We ran r2SCAN+rVV10 on Al20Li9Pt6Rh (42-3) (space group C2/m, #12) and found that its workfunction is 3.77 eV. When AgGe3Te4 (space group Pm, #6) is calculated with r2SCAN+rVV10, the shear modulus is 18 GPa and the elastic modulus is 47 GPa. When AsB7O12 (space group P21/c, #14) is calculated with HSE06, the theoretical minimum direct band gap is 6.82 eV. When YHfTe4 (space group P2/m) is calculated with r2SCAN+rVV10, the net magnetization is 0.00 Bohr magnetons per atom. We ran LDA on AgBPt3 (space group P-62m, #189) and found that its shear modulus is 53 GPa and its elastic modulus is 148 GPa. When FeTi3TaO10 (space group Imma) is calculated with r2SCAN+U, the ρ is 5.02 g/cm^3 and the energy above the convex hull of competing phases is 39 meV/atom. We ran HSE06 on As5Mg2Sn2Tl (space group P-4, #81) and found that its theoretical minimum direct band gap is 0.67 eV. We ran r2SCAN on RbAl6Si2F27 (space group R32) and found that its B0 is 44 GPa.